DFT results

Q: What does DFT-r2SCAN give for Mg4SnGe [P4/mmm, no. 123]?
A: The electron effective mass is 0.22 electron masses.

Task: estimate the r²SCAN+rVV10 result for Tl3YBi2Se6 [C2/m].
Answer: electron effective mass 0.25 electron masses

Task: estimate the r²SCAN+rVV10 result for K3Dy3PaS8 [R-3m, no. 166].
Answer: electron effective mass 0.85 electron masses

Task: estimate the r²SCAN+U+rVV10 result for CdMn3I8 [R-3m, no. 166].
Answer: electron effective mass 0.41 electron masses